Calculated properties

Calculations on the reaction Mo(C6H6)2* → Mo(C6H6)* + C6H6* on Mo(111) with optB88-vdW//rev-vdW-DF2 (remark: this method puts whole depositions too far uphill) yield a reaction energy (each species adsorbed separately) of -4.08 eV. With DD-PBE0 on HSE06 geometries, we obtain for a Ca–Hf defect pair (Ca_Ga–Hf_Ga) in β-Ga2O3 (No. 12) (charge +1, spin 1/2, on the Ga site with 6 O at a mean 2.00 Å and the Ga site with 6 O at a mean 2.00 Å, about C1 symmetry, nucleus: Ga with 6 O at 1.93 to 2.07 Å, 2.07 Å from the atom with the most spin) a quadrupole coupling eQVzz/h of ⁶⁹Ga of 15.2 MHz and a net spin on the atom (in its Voronoi cell) of -0.005 electrons.